Simulation summary

formula, system, functional, remark, result
3C polytype of SiC (F-43m) in which tellurium substitutes for 1.56% of the carbon atoms (7.6×10²⁰ dopants per cm³), "periodic dopants in the neutral charge state, lattice vectors of the r2SCAN-relaxed undoped host, spin-orbit effects omitted", LAK on r²SCAN geometries, the same calculation in HSE06 missed its lab check; the Fermi level is uncertain, Fermi level above the valence band edge 2.353 eV
Si (Fd-3m) with Bi on 0.463% of the Si sites (2.3×10²⁰ cm⁻³), "periodic array of neutral dopants, at the undoped r2SCAN lattice, no spin-orbit coupling", TASK on r²SCAN geometries, the same calculation in HSE06 missed its lab check, Fermi level above the valence band edge 1.123 eV; optical effective mass of the electrons 0.318 m_e; unscreened plasma energy 0.997 eV
"Ge-substituted beta-Ga2O3 (C2/m, Ga-site fraction 1.67%, dopant concentration 6.3×10²⁰ cm⁻³)", "neutral impurity under periodic boundary conditions, site surrounded by 4 O, site-symmetry group m (Cs), cell held at the undoped r2SCAN lattice, without spin-orbit coupling", r2SCAN meta-GGA, "the same calculation in HSE06 missed its lab check; another form is close in energy, and other methods may prefer it", Fermi level above the valence band edge 3.747 eV; rise of the absorption edge 0.790 eV; optical effective mass of the electrons 0.391 m_e; unscreened plasma energy 1.50 eV
GaAs (F-43m) with Si on 3.7% of the Ga sites (8.1×10²⁰ cm⁻³), "periodic array of neutral dopants, at the undoped r2SCAN lattice, no spin-orbit coupling", HSE06 on r²SCAN geometries, this method missed its lab check; the sampled k-points may miss some valleys, Fermi level above the valence band edge 1.966 eV; rise of the absorption edge 0.695 eV; optical effective mass of the electrons 0.204 m_e; unscreened plasma energy 2.35 eV
F-43m InP containing 7.3×10²⁰ cm⁻³ of S_P defects (3.7% of P sites), "periodic impurity array (q = 0), undoped r2SCAN+rVV10 latt. params., w/o SOC", HSE06 on r²SCAN geometries, this method missed its lab check; the Fermi level is uncertain; the sampled k-points may miss some valleys, Fermi level above the valence band edge 2.386 eV; rise of the absorption edge 1.092 eV
F-43m InP containing 3.1×10²⁰ cm⁻³ of S_P defects (1.56% of P sites), "periodic impurity array (q = 0), undoped r2SCAN+rVV10 latt. params., w/o SOC", TASK on r²SCAN geometries, the same calculation in HSE06 missed its lab check; the Fermi level is uncertain; the sampled k-points may miss some valleys, Fermi level above the valence band edge 2.442 eV; rise of the absorption edge 0.700 eV
"substitutional Ge_(1−x)As_x (Fd-3m, x = 3.12%, [As] = 1.4×10²¹ cm⁻³)", "periodic neutral impurities, r2SCAN lattice of the undoped host, spin-orbit coupling neglected, conduction band minimum taken at the L point", HSE06 on r²SCAN geometries, this method missed its lab check; the Fermi level is uncertain; the sampled k-points may miss some valleys, Fermi level above the valence band edge 1.191 eV; rise of the absorption edge 0.535 eV
F-43m SiGe containing 8.7×10²⁰ cm⁻³ of Sb_Si defects (3.7% of Si sites), "atomically ordered alloy, neutral dopants on a regular lattice, r2SCAN cell of the dopant-free crystal, SOC off", LAK on r²SCAN geometries, the same calculation in HSE06 missed its lab check, Fermi level above the valence band edge 1.343 eV; optical effective mass of the electrons 0.387 m_e; unscreened plasma energy 1.76 eV